Task: estimate the r2SCAN + Boltzmann transport with a constant mean free path result for Ti6O (P-31c) (r2SCAN structure) (remark: this method missed its lab check; the bands' parts of the mean Hall coefficient nearly cancel, so unequal scattering could change even its sign).
Answer: ordinary Hall coefficient R_0 at 295 K in a weak field parallel to a (negative for electron-like carriers) 6.90 ×10⁻¹⁰ m³/C, low-field ordinary Hall coefficient R_H at 295 K for B ∥ c -5.54 ×10⁻¹⁰ m³/C and direction-averaged ordinary low-field Hall coefficient R_H at 295 K (negative for electrons) 2.76 ×10⁻¹⁰ m³/C

Task: estimate the r2SCAN + Boltzmann transport with a constant relaxation time result for Hg₂Cd (I4/mmm) (r2SCAN-optimized geometry) (remark: this method missed its lab check on Hall coefficients for a constant mean free path; the lattice has imaginary phonons at 295 K in one or more functionals; the mean Hall coefficient's sign depends on the scattering that is assumed).
Answer: ordinary Hall coefficient R_0 at 295 K in a weak field parallel to a (negative for electron-like carriers) -0.455 ×10⁻¹⁰ m³/C, low-field ordinary Hall coefficient R_H at 295 K for B ∥ c 0.097 ×10⁻¹⁰ m³/C and direction-averaged ordinary low-field Hall coefficient R_H at 295 K (negative for electrons) -0.271 ×10⁻¹⁰ m³/C

Task: estimate the LAK + Boltzmann transport with a constant relaxation time result for LaNiSn (Pnma) (r2SCAN structure, axes b < c < a) (remark: the same calculation in r2SCAN missed its lab check on Hall coefficients for a constant mean free path).
Answer: ordinary Hall coefficient R_0 at 295 K in a weak field parallel to a (negative for electron-like carriers) 6.94 ×10⁻¹⁰ m³/C, ordinary low-field Hall coefficient R_H for B ∥ b at 295 K (negative for electrons) 3.80 ×10⁻¹⁰ m³/C, low-field ordinary Hall coefficient R_H at 295 K for B ∥ c 1.44 ×10⁻¹⁰ m³/C and direction-averaged ordinary low-field Hall coefficient R_H at 295 K (negative for electrons) 4.06 ×10⁻¹⁰ m³/C

Q: What does r2SCAN+SOC + Boltzmann transport with a constant mean free path give for LiRuGa₂ (Fm3̄m) (r2SCAN-optimized geometry) (remark: the same calculation in r2SCAN missed its lab check; the mean Hall coefficient's sign depends on the scattering that is assumed)?
A: The ordinary low-field Hall coefficient R_H at 295 K (negative for electrons) is -0.516 ×10⁻¹⁰ m³/C.

Task: estimate the LAK + Boltzmann transport with a constant mean free path result for NiAs-type RhTe (r2SCAN-optimized geometry) (remark: the same calculation in r2SCAN missed its lab check; the mean Hall coefficient's sign depends on the scattering that is assumed).
Answer: ordinary Hall coefficient R_0 at 295 K in a weak field parallel to a (negative for electron-like carriers) -0.448 ×10⁻¹⁰ m³/C, low-field ordinary Hall coefficient R_H at 295 K for B ∥ c -1.09 ×10⁻¹⁰ m³/C and direction-averaged ordinary low-field Hall coefficient R_H at 295 K (negative for electrons) -0.662 ×10⁻¹⁰ m³/C

Task: estimate the LAK + Boltzmann transport with a constant relaxation time result for RbAu₄In₂ (I4/mcm) (r2SCAN-optimized geometry) (remark: the same calculation in r2SCAN missed its lab check on Hall coefficients for a constant mean free path; the mean Hall coefficient's sign depends on the scattering that is assumed; so anisotropic that a polycrystal's value can lie far from the mean).
Answer: ordinary Hall coefficient R_0 at 295 K in a weak field parallel to a (negative for electron-like carriers) -3.33 ×10⁻¹⁰ m³/C, low-field ordinary Hall coefficient R_H at 295 K for B ∥ c 9.26 ×10⁻¹⁰ m³/C and direction-averaged ordinary low-field Hall coefficient R_H at 295 K (negative for electrons) 0.865 ×10⁻¹⁰ m³/C

Q: What does r2SCAN + Boltzmann transport with a constant relaxation time give for Zr₅Sb₃Se (P6₃/mcm) (r2SCAN-optimized geometry) (remark: this method missed its lab check on Hall coefficients for a constant mean free path)?
A: The ordinary Hall coefficient R_0 at 295 K in a weak field parallel to a (negative for electron-like carriers) is -0.290 ×10⁻¹⁰ m³/C, the low-field ordinary Hall coefficient R_H at 295 K for B ∥ c is 10.6 ×10⁻¹⁰ m³/C and the direction-averaged ordinary low-field Hall coefficient R_H at 295 K (negative for electrons) is 3.34 ×10⁻¹⁰ m³/C.

Task: estimate the r2SCAN + Boltzmann transport with a constant mean free path result for Na₂In (C222₁) (crystal structure from r2SCAN, cell edges a, c, b in order of increasing length) (remark: this method missed its lab check; its Fermi surface is small, so slight doping could change this greatly).
Answer: ordinary Hall coefficient R_0 at 295 K in a weak field parallel to a (negative for electron-like carriers) -87.1 ×10⁻¹⁰ m³/C, ordinary low-field Hall coefficient R_H for B ∥ b at 295 K (negative for electrons) -213 ×10⁻¹⁰ m³/C, low-field ordinary Hall coefficient R_H at 295 K for B ∥ c -351 ×10⁻¹⁰ m³/C and direction-averaged ordinary low-field Hall coefficient R_H at 295 K (negative for electrons) -217 ×10⁻¹⁰ m³/C

Q: What does r2SCAN+SOC + Boltzmann transport with a constant relaxation time give for YSi₂ (P6/mmm) (r2SCAN-optimized geometry) (remark: the same calculation in r2SCAN missed its lab check on Hall coefficients for a constant mean free path; the lattice has imaginary phonons at 295 K in one or more functionals; the mean Hall coefficient's sign depends on the scattering that is assumed)?
A: The ordinary Hall coefficient R_0 at 295 K in a weak field parallel to a (negative for electron-like carriers) is -0.774 ×10⁻¹⁰ m³/C, the low-field ordinary Hall coefficient R_H at 295 K for B ∥ c is 0.452 ×10⁻¹⁰ m³/C and the direction-averaged ordinary low-field Hall coefficient R_H at 295 K (negative for electrons) is -0.365 ×10⁻¹⁰ m³/C.

Q: What does r2SCAN + Boltzmann transport with a constant relaxation time give for LuCd₂ (P6/mmm) (r2SCAN-optimized geometry) (remark: this method missed its lab check on Hall coefficients for a constant mean free path; the lattice has imaginary phonons at 295 K in one or more functionals; the mean Hall coefficient's sign depends on the scattering that is assumed)?
A: The ordinary Hall coefficient R_0 at 295 K in a weak field parallel to a (negative for electron-like carriers) is -0.967 ×10⁻¹⁰ m³/C, the low-field ordinary Hall coefficient R_H at 295 K for B ∥ c is 2.70 ×10⁻¹⁰ m³/C and the direction-averaged ordinary low-field Hall coefficient R_H at 295 K (negative for electrons) is 0.256 ×10⁻¹⁰ m³/C.

Task: estimate the HSE06 + Boltzmann transport with a constant relaxation time result for La₇Pt₃ (P6₃mc) (r2SCAN-optimized geometry) (remark: the same calculation in r2SCAN missed its lab check on Hall coefficients for a constant mean free path; the mean Hall coefficient's sign depends on the scattering that is assumed).
Answer: ordinary Hall coefficient R_0 at 295 K in a weak field parallel to a (negative for electron-like carriers) 10.8 ×10⁻¹⁰ m³/C, low-field ordinary Hall coefficient R_H at 295 K for B ∥ c -15.5 ×10⁻¹⁰ m³/C and direction-averaged ordinary low-field Hall coefficient R_H at 295 K (negative for electrons) 2.02 ×10⁻¹⁰ m³/C

Q: What does RPBE + Boltzmann transport with electron-phonon scattering give for Heusler YAu₂In (remark: the same calculation in r2SCAN missed its lab check on Hall coefficients for a constant mean free path; may not be converged)?
A: The ordinary low-field Hall coefficient R_H at 295 K (negative for electrons) is 0.168 ×10⁻¹⁰ m³/C and the phonon-limited Hall mobility μ_H at 295 K is 0.87 cm²/Vs.